According to GLLB-SC, α-cristobalite silicon(IV) oxide (P41212) has a hole eff. mass (directional harmonic avg.) of 2.372 m_0.
According to DFT-PBEsol, NaGeBiTe3 (P3m1) (+2% axial strain along [0001] at fixed cross-section) has a hole eff. mass (directional harmonic avg.) of 0.407 m_0, an E_strained − E_unstrained of 1.579 meV atom⁻¹ and a tension-positive uniaxial stress of 0.948 GPa.
According to DFT (LDA), ordered ZnSe0.2Te0.8 (Cm) (under uniaxial strain of +3% in the [001] direction) has a hole eff. mass (directional harmonic avg.) of 0.183 m_0, an E_strained − E_unstrained of 5.944 meV atom⁻¹ and a tension-positive uniaxial stress of 2.411 GPa.
According to DFT (r2SCAN), barium aluminum titanium oxide (BaAl2TiO6) (R32) has a hole eff. mass (directional harmonic avg.) of 1.019 m_0.
At the DFT-PBEsol level, SrAsP (Pna21) shows a hole eff. mass (directional harmonic avg.) of 1.038 m_0.
According to HISS, C4H7I2NS2 (Cc) (at a pressure of 2.5 GPa) (remark: doubtful) has a hole eff. mass (directional harmonic avg.) of 2.421 m_0.
According to DFT-PBEsol, Al4SnGeTe2 (I-4) (under uniaxial strain of +2.4% in the [110] direction) has a hole eff. mass (directional harmonic avg.) of 0.180 m_0, an E_strained − E_unstrained of 3.361 meV atom⁻¹ and a tension-positive uniaxial stress of 1.594 GPa.
According to DFT (r2SCAN), BaF2 (P63/mmc) (at 16 GPa) has a hole eff. mass (directional harmonic avg.) of 1.956 m_0 and a median photon energy hν for optical transitions of 14.27 eV.
At the DFT-PBEsol level, Pb3STe2 (P3m1) shows a hole eff. mass (directional harmonic avg.) of 0.362 m_0.
According to DFT (r2SCAN), magnesium cadmium zinc selenide (MgCd2ZnSe4) (P1) has a hole eff. mass (directional harmonic avg.) of 0.378 m_0.
According to vdW-DF2, C30H36Br2N2O4 (P-1) has a hole eff. mass (directional harmonic avg.) of 3.522 m_0.
At the DFT-PBEsol level, In2AlPAs2 (P3m1) (at a pressure of 3 GPa) shows a hole eff. mass (directional harmonic avg.) of 0.135 m_0.